MACE-MPA-0 (machine-learned potential) predicts that MgPd₅As in P4/mmm has a volume of 16.1 Å^3/atom.

DFT-r2SCAN gives NbNi₆Cd in P4/mmm a volume of 12.2 Å^3/atom.

PET-OMat-S (machine-learned potential) gives SrGeV₂O₈ in P3̄ a volume of 14.8 Å^3/atom.

DFT-r2SCAN gives Hf₂TiGeO₈ in Cmmm a volume of 11.2 Å^3/atom.